Computed values

Q: What does r²SCAN+rVV10 give for the Sn<sub>3</sub>Te<sub>4</sub>(0001) surface (R-3m)?
A: The work function is 4.99 eV.

Task: estimate the r²SCAN+rVV10 result for the (001) surface of Li6Ba2Mg (C2/m).
Answer: work function 3.09 eV

Q: What does r2SCAN give for the (001) surface of Co5Al4Ge (P4/mmm)?
A: The work function is 4.65 eV.

Q: What does r2SCAN give for the PdY(010) surface (Cmcm)?
A: The work function is 3.00 eV.

Task: estimate the r2SCAN result for the Pd<sub>6</sub>MnMg<sub>2</sub>(110) surface (P4<sub>2</sub>/mnm).
Answer: work function 4.44 eV

Task: estimate the r²SCAN+rVV10 result for the AlTa<sub>3</sub>(210) surface (Pm-3n).
Answer: work function 4.38 eV

Q: What does r2SCAN give for the ZrSc<sub>4</sub>N<sub>4</sub>(0001) surface (R-3m)?
A: The work function is 4.58 eV.

Task: estimate the r2SCAN result for the Al<sub>4</sub>Co(021) surface (Cmmm) (no spin).
Answer: work function 4.09 eV